First-principles data

revTPSS run on MgPbSeTe (space group No. 156), P = 3 GPa finished: volume per atom = 32.0 Å^3/atom
RPBE run on ordered AlP0.5As0.5 (space group No. 156), uniaxially strained by +3% along [0001], zero transverse strain finished: electron effective mass = 0.35 m_0
PBEsol run on PbHfO3 (space group Amm2) finished: theoretical density = 10.24 g/cm^3, mean nearest-neighbour (NN) spacing = 2.098 Å, cell parameter a = 4.097 Å, lattice parameter b = 5.806 Å, unit-cell edge length c = 5.910 Å, minimum nearest-neighbour distance for Pb = 2.395 Å
PBE run on CsRbCd2F6 (space group Fm-3m), -1% uniaxial strain along [111] finished: E(ε) − E(0) = 0.377 meV/atom, applied uniaxial stress (σ > 0 for tension) = -0.513 GPa